Simulation summary

Task: estimate the r2SCAN on a learned potential's paths result for Sr interstitial migration in Sr₃SmRhO₆ (R3̄c) (ion charge: 2, path: the easiest that leads in all three directions).
Answer: 3D migration barrier 1.50 eV

Task: estimate the r2SCAN on a learned potential's paths result for Lu vacancy migration in Lu₂Ge₂O₇ (P4₁2₁2) (ion charge: 3, path: the easiest that leads in all three directions).
Answer: 3D migration barrier 2.60 eV

Q: What does r2SCAN on a learned potential's paths give for Ru vacancy migration in MoRu₇ (P6̄m2) (path: the easiest that leads in all three directions)?
A: The 3D migration barrier is 2.16 eV.

Task: estimate the r2SCAN+rVV10 on a learned potential's paths result for Bi interstitial migration in Ba₂Bi₃ (Immm) (path: the easiest that leads in all three directions).
Answer: 3D migration barrier 0.68 eV

Q: What does r2SCAN on a learned potential's paths give for N vacancy migration in V₃AsN (Cmcm) (path: the easiest that leads in all three directions)?
A: The 3D migration barrier is 4.99 eV.

Task: estimate the r2SCAN on a learned potential's paths result for N migration by the interstitial mechanism in Ni3N (P6322) (path: the easiest that leads in all three directions).
Answer: 3D migration barrier 1.61 eV

Task: estimate the r2SCAN+U on a learned potential's paths result for Na interstitial migration in Na₁₄Mn₂O₉ (P3̄) (ion charge: 1, path: the easiest that leads in all three directions).
Answer: 3D migration barrier 0.80 eV

Task: estimate the r2SCAN+rVV10 on a learned potential's paths result for Sr vacancy migration in Sr₅Sn₂As₆ (Pbam) (ion charge: 2, path: the easiest that leads in all three directions).
Answer: 3D migration barrier 1.45 eV

Task: estimate the r2SCAN+rVV10 on a learned potential's paths result for Bi migration by the vacancy mechanism in Bi2OSe2 (P4/nmm) (charge: 3, path: the easiest that leads in all three directions).
Answer: 3D migration barrier 4.68 eV

Q: What does r2SCAN on a learned potential's paths give for Sn vacancy migration in beta-Sn (path: the easiest that leads in all three directions)?
A: The 3D migration barrier is 0.17 eV.

Q: What does r2SCAN+U on a learned potential's paths give for O vacancy migration in alpha-SrCr₂O₄ (ion charge: -2, path: the easiest that leads in all three directions)?
A: The 3D migration barrier is 2.88 eV.

Task: estimate the r2SCAN on a learned potential's paths result for Cr vacancy migration in A15 Cr₃Ge (path: the easiest that leads in all three directions).
Answer: 3D migration barrier 2.03 eV

Task: estimate the r2SCAN on a learned potential's paths result for F migration by the interstitial mechanism in Ba2Mn2OSe2F2 (I4/mmm) (charge: -1, path: the easiest that leads in all three directions).
Answer: 3D migration barrier 1.93 eV

Q: What does r2SCAN on a learned potential's paths give for Nb vacancy migration in Nb₃Te (Pm3̄n) (path: the easiest that leads in all three directions)?
A: The 3D migration barrier is 3.02 eV.

Task: estimate the r2SCAN on a learned potential's paths result for Gd vacancy migration in GdAlO₃ perovskite (Pnma) (ion charge: 3, path: the easiest that leads in all three directions).
Answer: 3D migration barrier 4.53 eV

Q: What does r2SCAN on a learned potential's paths give for Zr vacancy migration in alpha-Zr (P6₃/mmc) (path: the easiest that leads in all three directions)?
A: The 3D migration barrier is 0.79 eV.

Q: What does r2SCAN+rVV10 on a learned potential's paths give for Te migration by the interstitial mechanism in MgCd7Te8 (F-43m) (path: the easiest that leads in all three directions)?
A: The 3D migration barrier is 0.53 eV.

Task: estimate the r2SCAN+rVV10 on a learned potential's paths result for Ag vacancy migration in BaTbAgTe₃ (Cmcm) (ion charge: 1, path: the easiest that leads in all three directions).
Answer: 3D migration barrier 2.02 eV

Task: estimate the r2SCAN on a learned potential's paths result for Zn interstitial migration in Zr₃Zn₃N (Fd3̄m) (path: the easiest that leads in all three directions).
Answer: 3D migration barrier 0.10 eV

Q: What does r2SCAN on a learned potential's paths give for Sr interstitial migration in scheelite SrWO₄ (ion charge: 2, path: the easiest that leads in all three directions)?
A: The 3D migration barrier is 1.47 eV.

Task: estimate the r2SCAN+rVV10 on a learned potential's paths result for P interstitial migration in Ba₂SrAl₂P₄ (C2/m) (path: the easiest that leads in all three directions).
Answer: 3D migration barrier 2.39 eV

Task: estimate the r2SCAN on a learned potential's paths result for O interstitial migration in Cs₂UO₄ (I4/mmm) (path: the easiest that leads in all three directions).
Answer: 3D migration barrier 2.38 eV

Task: estimate the r2SCAN on a learned potential's paths result for Ca interstitial migration in post-perovskite CaIrO₃ (path: the easiest that leads in all three directions).
Answer: 3D migration barrier 2.06 eV

Q: What does r2SCAN on a learned potential's paths give for Sr vacancy migration in Sr₂PdZrO₆ (P2₁/c) (ion charge: 2, path: the easiest that leads in all three directions)?
A: The 3D migration barrier is 3.33 eV.

Q: What does r2SCAN on a learned potential's paths give for B migration by the vacancy mechanism in NbNiB (Cmcm) (path: the easiest that leads in all three directions)?
A: The 3D migration barrier is 4.72 eV.

Task: estimate the r2SCAN on a learned potential's paths result for Co migration by the vacancy mechanism in D019 WCo3 (P63/mmc) (path: the easiest that leads in all three directions).
Answer: 3D migration barrier 1.68 eV

Task: estimate the r2SCAN on a learned potential's paths result for Sr interstitial migration in cubic SrTiO₃ (ion charge: 2, path: the easiest that leads in all three directions).
Answer: 3D migration barrier 1.75 eV

Q: What does r2SCAN on a learned potential's paths give for La migration by the vacancy mechanism in LaRhC2 (P41) (path: the easiest that leads in all three directions)?
A: The 3D migration barrier is 2.39 eV.

Q: What does r2SCAN+rVV10 on a learned potential's paths give for Te vacancy migration in Nb₂Te₃ (C2/m) (path: the easiest that leads in all three directions)?
A: The 3D migration barrier is 2.34 eV.

Task: estimate the r2SCAN on a learned potential's paths result for O migration by the vacancy mechanism in ZnIn2SnO6 (R3) (charge: -2, path: the easiest that leads in all three directions).
Answer: 3D migration barrier 1.05 eV

Q: What does r2SCAN on a learned potential's paths give for Ca migration by the vacancy mechanism in Ca12MgAg5 (Immm) (path: the easiest that leads in all three directions)?
A: The 3D migration barrier is 0.47 eV.

Q: What does r2SCAN+rVV10 on a learned potential's paths give for As interstitial migration in ordered GaSb₀.₂₅As₀.₇₅ (P4̄3m) (path: the easiest that leads in all three directions)?
A: The 3D migration barrier is 0.62 eV.